First-principles data

According to r2SCAN, NaBaPdH₃ (P6₃/mmc, no. 194) has a formation energy per atom of -0.51 eV per atom.
According to r2SCAN, Li₂ZnO₂ (Fdd2, no. 43) has a formation energy per atom of -1.82 eV per atom.
At the r2SCAN level, Na₂ZnGeO₄ (I4̄2m, no. 121) shows a formation energy per atom of -1.82 eV per atom.
According to r2SCAN, Ca(O2)2 (P42/mnm) has a formation energy per atom of -1.17 eV per atom.
At the r2SCAN+U level, ZnNiF₆ (R3̄, no. 148) shows a formation energy per atom of -1.96 eV per atom.
At the r2SCAN level, Rb₃Y₂CrO₆ (C2/m, no. 12) shows a formation energy per atom of -2.59 eV per atom.
According to PBE, Li₂ZnGe (P6₃/mmc, no. 194) has a formation energy per atom of -0.35 eV per atom.
At the PBE level, Ta₂W₂O₁₁ (R3̄m, no. 166) shows a formation energy per atom of -2.49 eV per atom.
According to r2SCAN, U₂C₃N (C2/m, no. 12) has a formation energy per atom of -0.58 eV per atom.
According to r2SCAN, NpO₃ (Pnma, no. 62) has a formation energy per atom of -2.96 eV per atom.
According to PBE, SmPt₂Si₂ (I4/mmm, no. 139) has a formation energy per atom of -1.02 eV per atom.
According to HSE06+D3, LiRuWO₆ (Pbcn, no. 60) has a formation energy per atom of -1.61 eV per atom.
At the r2SCAN+rVV10 level, SbAsTe₂I₂ (Cm, no. 8) shows a formation energy per atom of -0.19 eV per atom.
At the r2SCAN level, cubic SrZrO3 (Pm-3m) shows a formation energy per atom of -3.54 eV per atom. As measured, SrZrO3 (Pnma) has a formation enthalpy of -422.6 kcal/mol (298 K).
At the HSE06 level, NaLiHgO₂ (P4/nmm, no. 129) shows a formation energy per atom of -1.23 eV per atom.
At the r2SCAN level, Lu₂InC (P6₃/mmc, no. 194) shows a formation energy per atom of -0.59 eV per atom.